Calculated properties

monoclinic HfO2(010) between TiN(001) electrodes with 7.5 more O per nm², Ti atom (bonded to 5 N at 2.06 to 2.14 Å and 1 O at 2.10 Å; bonded to the added O; 2.3 Å into the electrode from the electrode's outer plane) at interstitial O (0.3 Å into the electrode from the electrode's outer plane) in a stack; r²SCAN ΔSCF (remark: atoms' shifts narrowly missed their lab check; one small model of the interface; includes a wider rearrangement of the stack; atoms move off their sites); ΔE$_B$(Ti 2p) relative to the same atom in the defect-free system -0.12 eV
Al2La (space group Fd-3m), antisite disorder, long-range order parameter 0.01, where 1 is ordered and 0 random; r²SCAN on PBEsol geometries (remark: the lattice partly rebuilt itself on relaxing; a cell changed shape, which a film might not allow; not fully relaxed); approximate percentage of the projected density of states at E$_F$ on La atoms 76 %; approximate percentage of the projected density of states at E$_F$ on Al atoms 24 %
one additional O atom incorporated in an amorphous ZrB$_2$ matrix, one supercell, rate-limiting saddle of the lowest-barrier percolating path, B at 1.42 Å and Zr at 2.08, 2.09 and 2.65 Å nearby, without ZPE; DFT (r2SCAN) (remark: not checked against measurements; a cell of the glass isn't fully settled; the settled glass's own saddles weren't calculated, which makes the barrier unsure; for H in metallic glasses such barriers are mostly above the measured ones; a learned potential made the glass); activation energy Q$_p$ for permeation from gaseous triplet O$_2$ on a per-atom basis -1.01 eV; activation energy for diffusion 3.02 eV
SiH$_3$Cl adsorption on NiSi(111) terminated by both Ni and Si, bearing 1.9 preadsorbed ethylcyclopentadienyl ligands per nm², 1.54 nm² surface supercell; RPBE//rev-vdW-DF2 (remark: the same calculation in rev-vdW-DF2 missed its lab check on clean surfaces; an adsorbed state may be short-lived; the clean surface's cell may differ in width; it binds differently on the clean surface); ΔΔE_ads vs. clean surface (positive = weaker binding) 0.13 eV
adsorbed AlH$_2$Cl → adsorbed AlHCl + adsorbed H on η2-CuAl(001) with Al/Cu termination, lattice axes labelled so that b < c < a; harmonic transition-state theory on rev-vdW-DF2 (remark: this method missed its lab check on barriers); log10 of the forward rate constant in s⁻¹ at 200 °C 6.1; log10 of the forward rate constant in s⁻¹ at 300 °C 7.3; log10 of the forward rate constant in s⁻¹ at 400 °C 8.2; base-10 logarithm of the per-site reverse rate constant in s⁻¹ at 300 °C and unit coverages 8.2; log10 of the reactive uptake coefficient per gas-surface collision at T = 300 °C 0.0
GaN (space group P63mc), Be on Ga's site at the threading screw (c-type) dislocation, Burgers vector [0001], line along [0001], lowest core structure found, one defect per 10.4 Å of line; DFT (r2SCAN) (remark: not checked against measurements); ε(+1/-1) − E$_{VBM}$,bulk at the core 1.38 eV
reactant complex of the gas-phase abstraction Pt(CH3)2(cod) + NH2 → Pt(cyclo[CH2CH2CHCHCH2CHCHCH])(CH3)2 + NH3, doublet; cod: 1,5-cyclooctadiene; PW6B95-D3(BJ)//ωB97X-D3(BJ) (remark: not checked against measurements); enthalpy minus the summed enthalpies of the isolated reactants, all at 298 K -33.7 kJ mol⁻¹
NH$_2$/NH-terminated β-Si$_3$N$_4$(0001) (6.0 NH$_2$ nm⁻², 6.0 NH nm⁻²), band of the N-H stretch of hydrogen-bonded NH bonded to two Si (one mode per cell) at the reacting site after the step N-H* + Si(nPr)(OMe)3 → N-Si(nPr)(OMe)2* + MeOH, 1.5 nm² supercell; r²SCAN+rVV10 (remark: the product may have lower forms); average bond length for the stretching mode 1.028 Å; Cartesian interatomic force constant along the bond 35.4 eV/Å²; hydrogen-bonding distance r(H···N) 1.97 Å
thermal ALD TiSi$_2$ from TiCl$_4$ + SiH$_3$Cl (in that order) on Si/Ti-terminated C54-TiSi$_2$(131), a < b < c convention, doses: 10 Pa for 2 s then 100 Pa for 10 s, with 5 s purges; a mean-field microkinetic model on optB88-vdW//rev-vdW-DF2 (worse than guessing on published processes) (remark: this model missed its lab check; some by-products' volatility is assumed; saturation is unsure, as dense layers rebuild the surface; no growth of TiSi2; that may be false, as this functional puts deposition too far uphill); net per-cycle Si growth at 400 °C 0.12 atoms/nm²; net per-cycle Ti growth at 400 °C 0.062 atoms/nm²
4H-carborundum, tungsten at the carbon position (WC), 4H phase, 1×10²⁰ cm⁻³ of off-center W_C(h) in the +2 charge state, akin to a vacancy-interstitial complex, without electron-phonon scattering; r²SCAN + T-matrix and Boltzmann transport (remark: this method missed its lab check on dopants that give free carriers); average defect scattering rate of 2 THz phonons from mass contrast alone 4.3 ns⁻¹; average defect scattering rate of 3 THz phonons from mass contrast alone 52 ns⁻¹; average defect scattering rate of 4 THz phonons from mass contrast alone 700 ns⁻¹; average defect scattering rate of 6 THz phonons from mass contrast alone 140 ns⁻¹; average defect scattering rate of 8 THz phonons from mass contrast alone 64 ns⁻¹; average defect scattering rate of 12 THz phonons from mass contrast alone 79 ns⁻¹
(001)-oriented polar orthorhombic ZrO$_2$ (space group Pca2_1) between short-circuited titanium-terminated TiN(111) electrodes, 8 cation planes thick, rock-salt TiN strained to fit the film, abrupt single-domain model, polarization counted from cubic fluorite, with 1/2 H added for each outermost cation at its top interface, polarized away from the top interface, at the interface that the polarization points away from; r²SCAN+rVV10 (remark: not checked against measurements); areal density of H(film)–Ti(electrode) contacts 11.3 per nm²; length of the shortest contact between hydrogen in the film and titanium in the electrode 1.99 Å; mean contact distance d(H_film–Ti_electrode) 2.08 Å; areal density of O(film)–Ti(electrode) contacts 22.5 per nm²; length of the shortest contact between oxygen in the film and titanium in the electrode 2.05 Å; mean contact distance d(O_film–Ti_electrode) 2.16 Å
amorphous In-Zn oxide (In:Zn = 2:1), O atom (neighbours Zn at 2.05 Å (which has 5 O), In at 2.07 Å (5 O), In at 2.20 Å (5 O), In at 2.38 Å (6 O); 3.78 Å from the defect) at an O vacancy (charge 0; the missing O was bonded to 3 In and 1 Zn; nearest metals Zn at 1.8 Å, In at 1.8 Å, In at 2.5 Å, In at 2.7 Å and Zn at 3.8 Å), 1 eV broadening, energy scale calibrated to ZnO's measured peak; r²SCAN with half a core hole (remark: not checked against measurements; a learned potential made the glass); maximum cross-section σ$_{max}$ of the 1st of 3 O K-edge absorption peaks 0.98 Mb; O K-edge absorption cross section at the 2nd of 3 peaks 0.94 Mb; peak absorption cross section σ$_{peak}$ at the oxygen K edge (3rd peak out of 3) 0.78 Mb
freestanding (100)-oriented ZrO$_2$ thin film 6 cation layers thick, cut from the ferroelectric orthorhombic Pca2_1 phase, 1×2 surface cell, polar axis c, bare, 1 Zn on the Zr sublattice and 1 O vacancy per 51 Å² cell, defects in the middle layers; r²SCAN+rVV10 (remark: not checked against measurements; the doped film is only metastable; includes a rearrangement of a face); E$_{sol}$ (wurtzite ZnO consumed, monoclinic ZrO$_2$ released) 1.754 eV per Zn; abs. change in face-to-face E$_{vac}$ offset (doped vs. undoped) 0.17 eV
monoclinic ZrO$_2$($\bar{1}$11) hydroxylated to 4.5 bridged OH groups/nm², surface Zr atom (bonded to 5 O, and to O of the adsorbate; 1.2 Å below the adsorbate-free surface's top heavy atom) beside intact adsorbed CF3COOH, coverage = 0.75/nm2; r²SCAN ΔSCF on r²SCAN+rVV10 geometries (remark: its lab check passed, but had no case like this; at best metastable, as a reacted form is lower; a bond of the surface opens; less sure for a transition metal in a compound); binding energy offset of the zirconium 3d5/2 photoemission peak from the substrate's own peak 0.32 eV; Zr 3d5/2 CLS in the initial-state approximation, relative to the substrate peak 0.20 eV; ΔBE_final(Zr 3d5/2) vs. substrate peak 0.12 eV
amorphous Ga-Zn mixed oxide with a molar Ga-to-Zn ratio of 5:1, Ga atom (bonded to 4 O; 3.99 Å from the defect) at an O vacancy holding one H (charge -1; as H on metal; the missing O was bonded to 2 Ga and 1 Zn; nearest metals Ga at 1.6 Å, Ga at 1.6 Å, Zn at 2.3 Å, Ga at 2.9 Å and Ga at 3.1 Å); DFT (r2SCAN) (remark: such values missed their lab check; a learned potential made the glass; metals trap two of the electrons); ⁷¹Ga quadrupolar coupling constant C_Q -15.4 MHz; EFG asymmetry parameter η 0.36
wurtzite aluminium nitride (space group No. 186), iron at the aluminum position (FeAl), spin state with total moment 5 μB for defect charge 0 and 4 μB for defect charge -1; hybrid DFT (HSE06) (remark: such barriers missed their lab check, and real ones can be far lower); classical barrier to electron trapping by the defect in charge state 0, from configuration-coordinate curves 1.00 eV; Marcus activation energy for electron capture by the defect in charge state 0 0.88 eV
bare Ge(100), with buckled dimers (p(2×2)), O atom (in CH3O; bonded to C, and to Ge of the surface) of the adsorbed product of the step MeOH → OMe* + H* (MeOH dissociates at a bond to H), coverage 0.78 per nm²; r²SCAN ΔSCF on r²SCAN+rVV10 geometries (remark: not checked against measurements; the product may have lower forms); shift in oxygen 1s binding energy from that of oxygen bonded to hydrogen and carbon in methanol vapour -3.31 eV; initial-state part of the O 1s shift (relative to O bonded to H and C in gaseous MeOH) 0.23 eV; final-state (screening) part of the O 1s shift (relative to O bonded to H and C in gaseous MeOH) -3.54 eV
hydroxylated (111) surface of bixbyite-type Y$_2$O$_3$ with a bridging OH coverage of 3.1 nm⁻², C atom (in C5HF6O2; bonded to H and 2 C) of reacted hexafluoroacetylacetone (enol) (split into C5HF6O2 (on Y) and H (on O)), coverage = 0.52/nm2; HSE06 ΔSCF on r²SCAN+rVV10 geometries (remark: not checked against measurements; other products may be lower; less sure, as electrons probably drifted into a level that the hole pulls down); C 1s binding energy shift vs. C bound to H and 2 C in gaseous hexafluoroacetylacetone -2.47 eV
pristine β-Ga$_2$O$_3$(010), Si atom (in SiH3; bonded to 3 H, and to O of the surface) of reacted SiH4 (split into SiH3 (on O) and H (on Ga)), coverage = 0.73/nm2; r²SCAN on r²SCAN+rVV10 geometries (remark: the surface is metastable, as it has a lower form; other products may be lower); ground-state QTAIM charge of Si 2.76 e; Bader charge on Si in the core-hole state, including the charge of the hole 2.16 e; ΔN$_{Bader}$ of the adsorbate (core-hole state minus ground state, overestimates charge transfer) 0.34
(100) surface of Si$_{0.5}$Ge$_{0.5}$ in the 2×1 reconstruction with one H at each end of every dimer, etch step (*Ge)2(*SiH)Ge(OH) + H2O(g) + H2O(g) → (*Ge)(*SiH)Ge(OH)2 + *GeH + H2O(g) (H2O breaking the Ge-Ge back bond, with a second H2O as the proton's relay), 1.22 nm² supercell; r²SCAN+rVV10 (remark: one random arrangement of the alloy); change in zero-point energy from the adsorbed reactant to the transition state -0.16 eV; ΔE$_{ZPE}$ of the transition state vs. separated reactants 0.04 eV; zero-point correction ΔE$_{ZPE}$ to the adsorption energy of the co-adsorbed reactant pair 0.19 eV; ZPVE term in ΔE$_r$ (sep. reactants → sep. products) 0.00 eV
SiBr2CH3 adsorbed on Si-terminated Mo5Si3(110); rev-vdW-DF2; shortest interfacial Si–Mo bond, adsorbate Si to surface Mo 2.50 Å; shortest interfacial Br–Mo bond, adsorbate Br to surface Mo 2.76 Å; C–H bond distance in the adsorbate 1.10 Å; C–Si bond distance in the adsorbate 1.88 Å; maximum Si-Br bond length within the adsorbate 2.39 Å
InGaZnO$_4$ in the amorphous phase, O atom (bonded to 1 In and 2 Ga; 3.76 Å from the defect) at an O vacancy with one H 2.7 Å away (charge -1; as H on metal; the missing O was bonded to 1 In and 2 Zn; the metals nearest to the vacant site are Zn at 1.2 Å, Zn at 1.8 Å, In at 2.3 Å, Ga at 2.9 Å and Ga at 2.9 Å); DFT (r2SCAN) (remark: not checked against measurements; a learned potential made the glass; metals trap two of the electrons, and in HSE06 such forms are almost never as stable as charge +1; without the cell's charged background, about 0.2 eV higher per unit of positive charge; with the core hole its sign may differ); initial-state O 1s binding energy relative to the average for oxygen in the defect-free film -0.14 eV; initial-state contribution to the O 1s binding energy shift, referenced to the same atom with no defect present -0.01 eV
rutile GeO2 (space group P42/mnm), Si on Ge's site next to a vacancy of Ge, charge -3, spin 1/2, about C1 symmetry, nucleus: O with 1 Si at 1.80 Å and 1 Ge at 1.93 Å, with the most spin; hybrid DFT (HSE06); Fermi contact hyperfine coupling a$_{iso}$ of ¹⁷O -58.3 MHz; ¹⁷O anisotropic HFCC A$_{aniso}$ (A∥ = A$_{iso}$ + 2A_aniso) -130 MHz; spin-up minus spin-down electron count in the atom's Voronoi cell 0.847 electrons; s-orbital spin population in the atom's PAW sphere 0.014 electrons; p contribution to the site's PAW-sphere spin magnetisation 0.690 electrons
COOH adsorbed on Ru(0001) precovered with 3.1 Me-amd per nm², 1.59 nm² cell, Me-amd: N,N'-dimethylacetamidinate; rev-vdW-DF2 (remark: this method missed its lab check on clean surfaces); ΔE$_{form}$ with H$_2$O, CH$_4$ and H$_2$ gases as the energy reference 1.21 eV
4-layer GaS with AbbA CaaC AbbA BccB stacking, bottom-up stacking notation, uppercase anions; DFT (LDA) (remark: not checked against measurements); lattice constant a (taken from the isolated layer and kept fixed) 3.532 Å; potential step (top vacuum minus bottom vacuum) -23.3 mV; out-of-plane polarization P_2D (positive upward) -0.206 pC/m
aqueous cleavage of the Si-O bond of Si(OH)2-O in the ring Si(OH)2O(SiH2O)4 (a cluster model of SiO2) by HO2⁻ (keeping its O-O bond), extra explicit waters: 3, etchant: 1 M, mechanism: associative; ωB97M-V/SMD//B3LYP-D4 (remark: this method missed its lab check); electronic energy of the pre-reaction complex with respect to the separated reactants -90.8 kJ mol⁻¹; electronic energy change from the separated reactants to the first transition state (forming the Si-O bond) -55.1 kJ mol⁻¹; E$_{elec}$ rel. to isolated reactants (INT, adduct) -86.6 kJ mol⁻¹; electronic energy of the second saddle point (Si-O breaking) relative to the separated-reactant asymptote -39.6 kJ mol⁻¹; electronic energy of the product complex relative to the isolated reactants -69.8 kJ mol⁻¹
zinc-blende GaAs (space group F-43m), vacancy of Ga next to interstitial H, in its lowest form at each charge; DD-r²SCAN (remark: the spin is unsure); relaxation volume of the defect with charge 0 -5.0 Å3; slope of the defect formation energy versus biaxial strain in the (001) plane (tensile positive) for charge state 0 27 meV/%; rate of change of the formation energy with uniaxial-stress tensile strain along [110], q = 0, lowest value over orientations -4 meV/%; highest slope of formation energy vs. tensile strain among defect orientations, uniaxial stress along [110], charge 0 30 meV/%
hafnium(IV) silicate (space group No. 141), phosphorus–hydrogen complex ($\mathrm{P_{Si}}$–$\mathrm{H_{i}}$), charge 0, atom: Hf with 8 O at 2.10 to 2.29 Å, 3.1 Å from the defect; PBEsol ΔSCF on r²SCAN geometries (remark: such values missed their lab check, which had only other elements; the frozen core may make Hf's shifts 10 to 20% too large); Hf 4f core-level binding energy shift from the defect-free crystal -0.26 eV
Pca2_1 ZrO$_2$ with 12.5 cat.% Al clustered on adjacent cation sites and compensating V_O on 3.12% of O sites, mechanically free, Zr$_{28}$Al$_4$O$_{62}$ cell, monodomain, long axis as 1, polarization as 3, sign of P taken from the fluorite reference; r²SCAN+rVV10 (remark: not checked against measurements; uncertain, as one strain is very soft); piezoelectric tensor component d$_{33}$ -6.8 pm/V; piezoelectric tensor component d$_{31}$ -7.0 pm/V; piezoelectric tensor component d$_{32}$ -7.3 pm/V; piezoelectric tensor component d$_{15}$ -4.2 pm/V; piezoelectric tensor component d$_{24}$ 4.9 pm/V
dissociation of adsorbed Al(C2H5)Cl2 into adsorbed AlCl2 and C2H5 on the (101) surface of θ-CuAl2, Al/Cu-terminated; harmonic transition-state theory on RPBE//rev-vdW-DF2; log10 of the forward rate constant in s⁻¹ at 200 °C 3.7; log10 of the forward rate constant in s⁻¹ at 300 °C 5.3; log10 of the forward rate constant in s⁻¹ at 400 °C 6.4; base-10 logarithm of the per-site reverse rate constant in s⁻¹ at 300 °C and unit coverages 5.7; log10 of the reactive uptake coefficient per gas-surface collision at T = 300 °C -7.8
O on N's site with added H near the interface of Si3N4 on the polar faces of Al0.25Ga0.75N, 4.1 Å deep in Al$_{0.25}$Ga$_{0.75}$N, measured from interface 1, its cation face (0001) adjoining Si$_3$N$_4$; HISS (remark: one site in one model; the passivant doesn't stay bonded at the defect; its depth differs with its charge; not checked against measurements); ΔE(passivation) with H$_2$ molecules as the source or sink of atoms, for ε$_F$ at midgap in Al$_{0.25}$Ga$_{0.75}$N (negative values exothermic) 1.37 eV
beta-ZrF$_4$ (100), ligand transfer F* + Al(C2H5)3 → C2H5* + AlF(C2H5)2, which hands C2H5 to a top Zr atom (originally bonded to 6 F), surface unit cell of 1.54 nm²; ωB97M-V//r²SCAN+rVV10 (remark: r2SCAN+rVV10 missed its lab check on barriers; a higher saddle may lie on the way; a lower path may exist; the product has a lower form); E$_a$,overall (largest rise from any state to a later one, incl. desorption) 2.50 eV